First-principles data

We ran PBE0-D3(BJ) on the gas-phase reaction CuCl(OH2) → CuCl + H2O and found that its Cu-O distance to the leaving ligand in the reactant is 1.928 Å, its total Wiberg-Mayer bond order to the leaving ligand is 0.23, its relaxed force constant of the bond that breaks is 133 N/m, its Bader charge on the leaving ligand in the reactant is 0.08 e and its electronic dissociation energy to unrelaxed fragments is 120 kJ/mol.

When the gas-phase reaction Cu(acac)(OH2) → Cu(acac) + H2O (acac: acetylacetonato) is calculated with PBE0-D3(BJ), the Cu-O distance to the leaving ligand in the reactant is 1.967 Å, the total Wiberg-Mayer bond order to the leaving ligand is 0.24, the relaxed force constant of the bond that breaks is 95 N/m, the Bader charge on the leaving ligand in the reactant is 0.08 e and the electronic dissociation energy to unrelaxed fragments is 100 kJ/mol.

When the gas-phase reaction Cu(hfac)(OH2) → Cu(hfac) + H2O (hfac: hexafluoroacetylacetonato) is calculated with PBE0-D3(BJ), the Cu-O distance to the leaving ligand in the reactant is 1.948 Å, the total Wiberg-Mayer bond order to the leaving ligand is 0.24, the relaxed force constant of the bond that breaks is 108 N/m, the Bader charge on the leaving ligand in the reactant is 0.09 e and the electronic dissociation energy to unrelaxed fragments is 109 kJ/mol.